Crystal, Space group, Case, Method, Remark, E_f [eV]
ordered In0.4Ga0.6As0.6Sb0.4, "Cm, no. 8", "neutral antisite gallium on the indium sublattice, 30-atom host supercell, chemical potentials taken from the elemental phases", MS-PBEl, doubtful: it includes the strain energy of another functional's geometry, -0.23
In2CuAu3Sn3, "P3m1, no. 156", "neutral vacant indium site (4-fold site), 36-atom host supercell, chemical potentials taken from the elemental phases", vdW-DF-cx, doubtful: it includes the strain energy of another functional's geometry, 1.00
HfNi2B2, "I4/mmm, no. 139", "neutral antisite boron on the nickel sublattice, 25-atom host supercell, chemical potentials taken from the elemental phases", PET-OMat-S (machine-learned potential), -, 1.15
Y6SbTe3S2, "C2/m, no. 12", "neutral vacant yttrium site (site 1 of 2), 36-atom host supercell, chemical potentials taken from the elemental phases", r2SCAN meta-GGA, -, 1.20
ScHfZr6, "P-6m2, no. 187", "neutral zirconium self-interstitial, 24-atom host supercell, chemical potentials taken from the elemental phases", r2SCAN+SOC, doubtful: it includes the strain energy of another functional's geometry, 2.92
PtSTe, C2/m, "neutral Pt vacancy, 36-atom cell, from the pure elements", MACE-MPA-0 (machine-learned potential), doubtful: it includes the strain energy of another functional's geometry, 2.21
In4Al3Sb7, Cm, "neutral Al vacancy (site 3 of 3), 42-atom cell, from the pure elements", r2SCAN meta-GGA, doubtful, 2.68
Ga6P5Sb, "Cm, no. 8", "neutral vacant phosphorus site (site 1 of 3), 36-atom host supercell, chemical potentials taken from the elemental phases", r2SCAN meta-GGA, -, 3.04
InGa2AlAs4, I-4, "neutral In interstitial, 40-atom cell, from the pure elements", DFT (PBEsol), -, 3.54
InAl3PAs3, Pmm2, "neutral P-on-In antisite, 32-atom cell, from the pure elements", r2SCAN meta-GGA, -, 2.55
ordered Mg0.5Zn0.5S0.5Se0.5, "P63mc, no. 186", "neutral vacant sulfur site, 32-atom host supercell, chemical potentials taken from the elemental phases", DFT (PBEsol), -, 3.78
BiIn3Te6, -, "neutral In vacancy (5-fold site) in a sheet, 40-atom cell, from the pure elements", DFT (PBEsol), "doubtful: the cells may differ in a second way, such as a distortion that only some of them made, so their differences needn't come from the stated change", 1.16